DFT results

Compound & Symmetry & System & Theory & Result \\
\hline
rutile SnO2 & P42/mnm & - & DFT (LDA) & lowest optical phonon at the zone centre (negative if imaginary) 94.52 cm⁻¹ \\
MgGeN$_2$ & R3m, rhombohedral & -0.75% (0001) biaxial strain & PET-OMat-S (machine-learned potential) & lowest optical phonon at the zone centre (negative if imaginary) 141.3 cm⁻¹ \\
InAlP$_2$ & P$\bar{4}$m2, tetragonal & +1.6% equibiaxial strain in (001), other strain components zero & GFN1-xTB (tight binding) & lowest optical phonon at the zone centre (negative if imaginary) 75.16 cm⁻¹ \\
α-Ti & - & -0.5% (0001) biaxial strain & GFN1-xTB (tight binding) & lowest optical phonon at the zone centre (negative if imaginary) 151.2 cm⁻¹ \\
WSSe & - & two-dimensional structure, biaxial in-plane strain ε = +2% & RPBE & lowest optical phonon at the zone centre (negative if imaginary) 184.3 cm⁻¹ \\
KMgScN$_2$ & P$\bar{4}$m2, tetragonal & +0.8% axial strain in the [001] direction & AM05 & lowest optical phonon at the zone centre (negative if imaginary) 53.74 cm⁻¹ \\
layered hexagonal ScN & - & wurtzite input cell & DFT-PBE & lowest optical phonon at the zone centre (negative if imaginary) 226.7 cm⁻¹ \\
Ta$_2$HfN$_3$ & P$\bar{6}$, hexagonal & - & MACE-MPA-0 (machine-learned potential) & lowest optical phonon at the zone centre (negative if imaginary) 62.26 cm⁻¹ \\
InAlPAs & Pmm2 & on the lattice of InGaPAs & PET-OMat-S (machine-learned potential) & lowest optical phonon at the zone centre (negative if imaginary) 79.90 cm⁻¹ \\
HCdOBr & P6$_3$mc, hexagonal & fixed HCdOCl cell & DFT-PBE & lowest optical phonon at the zone centre (negative if imaginary) 29.46 cm⁻¹; mean electronic relative permittivity 4.184; long-wavelength refractive index (mean over directions) 2.046 \\
Ti$_3$SeS$_2$ & P$\bar{6}$m2, hexagonal & - & PET-OMat-S (machine-learned potential) & lowest optical phonon at the zone centre (negative if imaginary) 150.2 cm⁻¹ \\
MgAl & R$\bar{3}$m, rhombohedral & -1% axial strain in the [1$\bar{1}$00] direction & MEAM (force field) & lowest optical phonon at the zone centre (negative if imaginary) 159.0 cm⁻¹ \\